DFT results

At the r²SCAN+rVV10 level, ZrO2:(Y,Nb) in the polar Pca2₁ phase, on 6.25% and 6.25% of cation sites respectively ((001) film, +2% biaxial strain, Zr28Y2Nb2O64 SQS cell, single domain, axis 1 = long axis, axis 3 ∥ P (fluorite reference)) (remark: not checked against measurements) shows a stiffness tensor element c44 of 79 GPa, a stiffness tensor element c55 of 63 GPa and a stiffness tensor element c66 of 94 GPa. According to r²SCAN+rVV10//rev-vdW-DF2, Ru(tmm)(CO)3 adsorbed on Ru(0001) precovered with 3.8 NH per nm² (1.59 nm² cell, tmm: trimethylenemethane) (remark: the same calculation in rev-vdW-DF2 missed its lab check on clean surfaces; an adsorbed state may be short-lived) has a chemisorption or physisorption energy (negative if bound) of -3.40 eV and a coverage-induced change in adsorption energy from the clean surface (positive if weaker) of 0.60 eV. At the r²SCAN-D4/SMD//B3LYP-D4 level, the aqueous cleavage of the Si-Si bond of Si(SiH3)(CH3)(OH)-SiH3 (a cluster model of silicon with carbon) by OH⁻ (1 M etchant, 3 more waters treated explicitly, associative channel) (remark: this method missed its lab check; the change with temperature is unreliable; B3LYP-D4 and ωB97M-V disagree, so the saddle may be misplaced) shows a log10 k (Eyring, per bond, k in s⁻¹, 80 °C, 1 M etchant) of 3.3. According to HSE06 ΔSCF on r²SCAN geometries, an In atom (with a share of the trapped electrons; neighbours O at 2.10, 2.19, 2.20 and 2.24 Å; nearest metal In at 2.99 Å; 2.86 Å from the defect) at interstitial H (charge -1; as a hydroxyl; nearest metals Ga at 2.3 Å, Zn at 2.5 Å, In at 2.7 Å, In at 2.8 Å and Zn at 2.8 Å) in amorphous In-Ga-Zn oxide (In:Ga:Zn = 2:1:1) (remark: not checked against measurements; a learned potential made the glass; it may ionize in a larger cell; metals trap two of the electrons, and in HSE06 such forms are almost never as stable as charge +1; includes a lasting rearrangement of the glass; without the cell's charged background, about 0.2 eV higher per unit of positive charge) has a ΔBE(In 3d) relative to the In mean in the defect-free film of -0.48 eV. At the LAK on r²SCAN geometries level, an O atom (bonded to 4 In; 3.16 Å from the defect) at an O vacancy holding two H (charge 0; as two H on metals; the missing O was bonded to 2 In and 2 Zn; nearest metals In at 2.0 Å, Zn at 2.2 Å, In at 2.3 Å, Zn at 2.5 Å and Zn at 3.5 Å) in low-density amorphous InGaZnO4 (5.53 g/cm³) (remark: such values missed their lab check; a learned potential made the glass; the sign means little, as η is near 1) shows a ¹⁷O quadrupolar coupling constant C_Q of 1.41 MHz. According to r2SCAN meta-GGA, the Sn-Al pair (Sn_Hf–Al_Hf) in m-hafnium(IV) oxide (charge -3, atom: Al with 6 O at 1.84 to 2.17 Å, part of the defect) has a net Bader charge on Al in the ground state of 2.52 e. At the r2SCAN meta-GGA level, an O atom (bonded to 3 Ga; 2.89 Å from the defect) at an O vacancy holding one H (charge -1; as H on metal; the missing O was bonded to 1 In, 2 Ga and 1 Zn; nearest metals Ga at 1.6 Å, In at 1.8 Å, Ga at 2.1 Å, Zn at 2.6 Å and Zn at 3.6 Å) in amorphous In-Ga-Zn-O (In:Ga:Zn = 1:2:1) (remark: not checked against measurements; a learned potential made the glass; metals trap two of the electrons, and in HSE06 such forms are almost never as stable as charge +1; without the cell's charged background, about 0.2 eV higher per unit of positive charge; with the core hole its sign may differ) shows an initial-state oxygen 1s core-electron binding energy minus its mean value in the film without defects of -0.12 eV and an initial-state oxygen 1s core-electron binding energy minus that of the same atom without the defect of 0.01 eV. According to DFT (PBEsol), interstitial C at the coincidence interface of tetragonal MoSi2(110) with TiN(001) (1 solute per 1.06 nm², 6:12 surface unit cell match, twist angle 1.7°, TiN strain 2.7% and -3.8%) (remark: the same calculation in r2SCAN missed its lab check; an idealized interface, with no sites tried inside the TiN) has a solute-induced change in the work of separation per solute atom in the Rice-Wang model, solute on the TiN side after fracture (negative = embrittling) of 1.40 eV. According to r2SCAN meta-GGA, Si at the Σ3 (111)[1-10] symmetric tilt grain boundary in bcc Mo (most stable site, one solute atom per 0.69 nm²) has a shortest Si–Mo interatomic distance involving the solute of 2.43 angstrom, a net atomic charge of the Si solute (Bader) of -0.66 e and a Voronoi atomic volume of segregated Si of 14.7 Å3. At the harmonic transition-state theory on rev-vdW-DF2 level, the reaction CH3C(C)NCCH* → CH3C(C)NC* + CH* on Co/Si-terminated CoSi(100) (remark: this method missed its lab check on barriers) shows a log10 of the forward rate coefficient in s⁻¹ at 200 °C of -0.1, a log10 of the forward rate coefficient in s⁻¹ at 300 °C of 2.3, a log10 of the forward rate coefficient in s⁻¹ at 400 °C of 4.0 and a log₁₀(k_−1/s⁻¹), reverse step, per site with θ = 1 for each reacting adsorbate, T = 300 °C of 3.3. At the DD-PBE0 on HSE06 geometries level, a vacancy of Ga in zinc-blende GaAs (F-43m) (charge 0, spin 3/2, about C3v symmetry, nucleus: As with 3 Ga at 2.45 to 2.46 Å, 3.85 Å from the atom with the most spin, mean of 3 alike) (remark: rough, as it's sensitive to the k-mesh) shows a ⁷⁵As nuclear quadrupole coupling constant of 37.8 MHz. According to B2GP-PLYP-D3(BJ)//ωB97X-D3(BJ), the gas-phase electron–IrOCl collision process yielding the IrCl⁺ fragment ion, a neutral O atom and 2 free electrons (remark: not checked against measurements) has an Eth (thermochemical, 0 K) of 14.69 eV. According to r2SCAN meta-GGA, interstitial Mn diffusion in beta-gallium sesquioxide (No. 12) (path: the lowest for long-range travel along one line, charge +2) (remark: a rival form or path lies close; the supercell may bias an open shell's anisotropy; not checked against measurements) has an activation energy for migration under hydrostatic strain, volume change -1.5% of 0.550 eV, an activation energy for migration under hydrostatic strain, volume change +1.5% of 0.675 eV, a migration barrier Em (ε_biaxial = +2%, (001) plane) of 0.475 eV, an Em under [100] uniaxial stress at -1% strain of 0.656 eV and an Em under [100] uniaxial stress at +1% strain of 0.571 eV. According to DFT (PBEsol), (Be, Si)-codoped w-AlN with Be on 8.33% and Si on 8.33% of cation sites (zero pressure, one Al40Be4Si4N48 SQS) (remark: the same calculation in r2SCAN+rVV10 missed its lab check) has an electromechanical coupling factor kt² of 6.8 %. At the transition-state theory on HSE06-D3(BJ)//r²SCAN+rVV10 level, the reaction Ru(EtCp)* + H2 → RuH(EtCp)* + H* (with that H on an atom that held the fragment) on hydroxylated monoclinic ZrO2(-111), with 4.5 bridging OH per nm², carrying the product of O-H* + Ru(EtCp)2 → O-Ru(EtCp)* + EtCpH (surface cell area 1.33 nm², p = 10 Pa) (remark: not checked against measurements; the precursor's own reaction is doubtful) shows a log10 of the rate constant from the adsorbed state in s⁻¹ at 250 °C of 8.4. According to PBEsol + transition-state theory with r²SCAN vibrations, interstitial Si in PdSi (Pnma) (remark: the same calculation in r2SCAN missed its lab check on diffusion in compounds; its lowest form is Si on Pd's site plus Pd interstitial) has a lg D of the migrating defect in the [010] direction (b axis), D in cm² s⁻¹, 300 °C of -8.1.